DFT results

ωB97M-V//ωB97X-D3(BJ) predicts that the gas-phase electron-impact dissociative ionization e + Mo(CO)₂(PH₃) → Mo(CO)(PH₃)⁺ + CO + 2e (remark: not checked against measurements; unsure, as CCSD(T) disagrees) has a thermodynamic threshold (T = 0 K) of 7.94 eV.
transition-state theory on ωB97M-V//PBE0-D3(BJ) with Lindemann falloff gives the gas-phase reaction Pt(acac)2 → Pt(acac)(CH3) + CH3C(O)CHCO (acac: acetylacetonate) (remark: this method missed its lab check on main-group rates; the saddle lies below the separated products; a bond opens before this saddle, over an unknown barrier) a common logarithm of an upper bound to k in s⁻¹ at 300 °C, N₂ bath gas at 100 Pa of -5.2.
r2SCAN+rVV10//rev-vdW-DF2 predicts that MoF₆/β-Mo₂N(001) (mixed Mo/N termination) (remark: the same calculation in rev-vdW-DF2 missed its lab check; may include the slab's own magnetism) has an E_ads (negative if bound) of -5.04 eV and an energy of formation from Mo(s), HF(g) and H₂(g) of -6.58 eV.
r2SCAN on r2SCAN+rVV10 geometries gives an N atom (in C7H12HfNO; bonded to 2 C and Hf, and to Zr of the surface) of the adsorbed product of the step O-Hf(C5H5)(NMe2)2* + H2O → O-Hf(C5H5)(NMe2)(OH)* + HNMe2 (earlier: HfCp(NMe2)3 binds at O-H and loses NMe2 as HNMe2) on hydroxylated monoclinic ZrO2(-111), with 4.5 bridging OH per nm² (coverage 0.75 per nm²) (remark: the product may have lower forms) a ground-state QTAIM charge of N of -1.30 e, a Bader charge on N in the core-hole state, including the charge of the hole of -1.21 e and a Bader electrons gained by the adsorbate upon core-hole creation (overestimates the charge transfer) of 0.21.